First-principles data

When the monoclinic wolframite ScNbO4 (111) surface is calculated with r2SCAN, the surface energy is 1.27 J/m2.

When the (310) surface of Mg2ZnSe2S (Cmc21) is calculated with r²SCAN+rVV10, the surface energy is 0.60 J/m2.

When the (001) surface of Rh5AgZn6 (Immm) is calculated with r2SCAN, the surface energy is 1.73 J/m2.

We ran r2SCAN on the AgCuZnSnTe4 (110) surface (I-4, no. 82) (remark: may be polar) and found that its surface energy is 0.38 J/m2.

We ran r2SCAN on the (41-52) surface of Zr4Ti3 (P63/m) (remark: perhaps lowered by a distortion) and found that its surface energy is 1.98 J/m2.

We ran r2SCAN on the LiCu2 (331) surface (Fd-3m, no. 227) and found that its surface energy is 1.27 J/m2.

We ran r2SCAN on the Zr2Sb (001) surface (I4/mmm, no. 139) and found that its surface energy is 1.28 J/m2.

We ran r2SCAN on the BaCu4S4 (211) surface (I4/m, no. 87) and found that its surface energy is 0.41 J/m2.